DFT results

At the PBEsol level, a neutral missing germanium atom (site 1 of 3) in trigonal ordered Ge₀.₃₇₅Si₀.₆₂₅ [P3m1] (32-atom supercell) (remark: doubtful) shows a net magnetic moment of the simulation cell (spin only) of 0.102 μB and a maximum site-projected spin moment of 0.023 μB.
According to LDA, the (101) surface of khatyrkite (CuAl₂) (5.7 Å thick film) has a D(E) averaged from about 0.2 eV below to about 0.2 eV above EF of 0.333 states/eV per atom.
According to PBEsol, the (100) surface of orthorhombic ordered PtGe₀.₅Si₀.₅ [Pmma] (7.5 Å thick film) has a D(E) averaged from about 0.2 eV below to about 0.2 eV above EF of 0.282 states/eV per atom.
According to PBEsol, a neutral missing aluminum atom (site 3 of 3) in monoclinic Al₃Ga₄ScN₈ [Pm] (32-atom simulation cell, with respect to the elemental phases) (remark: doubtful: the cell isn't fully relaxed) has a formation enthalpy of 8.98 eV.
According to MACE-MPA-0 (machine-learned potential), the (010) surface of orthorhombic ordered W₀.₅Mo₀.₅ [Cmmm] (8.9 Å thick film) has a specific surface energy of 3.03 J m⁻².
According to GFN1-xTB (tight binding), monoclinic ordered Sn₀.₂Si₀.₈C [Cm] has a computed E_gap of 1.79 eV.
According to WC, the (100) surface of tetragonal Hg₂MgTe₃ [I4̄m2] (6.9 Å thick film) has a computed E_gap of 1.07 eV.
At the PW91 level, a neutral interstitial oxygen atom in B1 BaSe (Ba-rich limit, 32-atom supercell) (remark: doubtful: it includes the strain energy of another functional's geometry) shows a formation enthalpy of -1.00 eV.
At the PET-MAD-S 1.6 (machine-learned potential) level, InAlGa4N6 [Cm] shows a modulus of rigidity (Hill average) of 99.45 GPa, a VRH-averaged elastic modulus E of 252.8 GPa, an ω_max(Γ) of the simulation cell of 739.0 cm^-1 and an alloy formation enthalpy from the Cm parent compounds InGa₅N₆ and InAl₅N₆ of 6.067 meV per atom.
According to RPBE, the (110) surface of monoclinic NaBS₂ [P2₁/c] (8.5 Å thick film) has an ionisation energy of 5.00 eV.
According to PBEsol, the (112̄0) surface of rhombohedral Al₂O₃ [R3̄] (4.8 Å thick film) has an electron affinity of 3.52 eV. Experimentally, Al2O3 (phase not stated) has an electron affinity of 1 eV.
According to PBE, the (110) surface of tetragonal ordered WGe₀.₅Si₁.₅ [P4mm] (4.6 Å thick film) (remark: doubtful) has a D(E) averaged from about 0.2 eV below to about 0.2 eV above EF of 0.738 states/eV per atom.